Calculated properties

FeMn in P4/mmm by PBE (remark: doubtful) -> cell volume per atom 11 Å³ per atom